Computed values

Calculations on Sc$_{3}$CoCu$_{2}$ (Cmmm) with DFT-r2SCAN (remark: metallic, and in good metals electrons carry most of the heat) yield a K/G of 2.23, a longitudinal sound velocity v$_{L}$ of 5.32 km s⁻¹, a transverse elastic wave velocity v$_{t}$ of 2.82 km s⁻¹, a mean sound velocity v$_{m}$ of 3.15 km s⁻¹, a Debye temperature of 369 K and an amorphous limit of the lattice thermal conductivity of 0.94 W/(m K).
With r2SCAN+rVV10, we obtain for Pb$_{6}$Se$_{5}$ (C2/m) (remark: metallic, and in good metals electrons carry most of the heat) a K/G of 2.39, a longitudinal sound velocity v$_{L}$ of 2.80 km s⁻¹, a transverse elastic wave velocity v$_{t}$ of 1.45 km s⁻¹, a mean sound velocity v$_{m}$ of 1.63 km s⁻¹, a Debye temperature of 156 K and an amorphous limit of the lattice thermal conductivity of 0.33 W/(m K).
Calculations on W4Cr9 (R-3m) with DFT-r2SCAN (remark: metallic, and in good metals electrons carry most of the heat) yield a K/G of 2.52, a longitudinal sound velocity v$_{L}$ of 5.85 km s⁻¹, a transverse elastic wave velocity v$_{t}$ of 2.98 km s⁻¹, a mean sound velocity v$_{m}$ of 3.34 km s⁻¹, a Debye temperature of 423 K and an amorphous limit of the lattice thermal conductivity of 1.2 W/(m K).
With DFT-r2SCAN, we obtain for V$_{2}$Co$_{3}$Ru (Cmmm) (remark: metallic, and in good metals electrons carry most of the heat) a K/G of 1.85, a longitudinal sound velocity v$_{L}$ of 6.37 km s⁻¹, a transverse elastic wave velocity v$_{t}$ of 3.57 km s⁻¹, a mean sound velocity v$_{m}$ of 3.97 km s⁻¹, a Debye temperature of 518 K and an amorphous limit of the lattice thermal conductivity of 1.4 W/(m K).
With r2SCAN+rVV10, we obtain for C$_{26}$H$_{14}$Cl$_{2}$N$_{2}$O$_{4}$ (P$\bar{1}$) a K/G of 1.95, a longitudinal sound velocity v$_{L}$ of 5.12 km s⁻¹, a transverse elastic wave velocity v$_{t}$ of 2.82 km s⁻¹, a mean sound velocity v$_{m}$ of 3.15 km s⁻¹, a Debye temperature of 428 K and an amorphous limit of the lattice thermal conductivity of 1.2 W/(m K).
Calculations on C$_{3}$H$_{10}$CdCl$_{2}$O$_{2}$S (Pna2$_{1}$) with r2SCAN+rVV10 yield a K/G of 2.13, a longitudinal sound velocity v$_{L}$ of 3.25 km s⁻¹, a transverse elastic wave velocity v$_{t}$ of 1.75 km s⁻¹, a mean sound velocity v$_{m}$ of 1.95 km s⁻¹, a Debye temperature of 257 K and an amorphous limit of the lattice thermal conductivity of 0.73 W/(m K).
With DFT-r2SCAN, we obtain for SrCa$_{4}$Au$_{5}$ (P4/mmm) (remark: metallic, and in good metals electrons carry most of the heat) a K/G of 2.50, a longitudinal sound velocity v$_{L}$ of 3.11 km s⁻¹, a transverse elastic wave velocity v$_{t}$ of 1.59 km s⁻¹, a mean sound velocity v$_{m}$ of 1.78 km s⁻¹, a Debye temperature of 183 K and an amorphous limit of the lattice thermal conductivity of 0.42 W/(m K).
Calculations on YAgZn$_{3}$ (Cmcm) with DFT-r2SCAN (remark: metallic, and in good metals electrons carry most of the heat) yield a K/G of 5.51, a longitudinal sound velocity v$_{L}$ of 3.91 km s⁻¹, a transverse elastic wave velocity v$_{t}$ of 1.49 km s⁻¹, a mean sound velocity v$_{m}$ of 1.69 km s⁻¹, a Debye temperature of 190 K and an amorphous limit of the lattice thermal conductivity of 0.55 W/(m K).